crystal & space group & system & theory & remark & result \\
\hline
InAl2AsSb2 & Imm2 & - & SG4 & doubtful: it includes the strain energy of another functional's geometry & formation enthalpy -0.10 eV per atom \\
CsICl6 & R-3m & (11-20) surface, 5.0 Å film & HSEsol & - & calculated E_gap 3.04 eV \\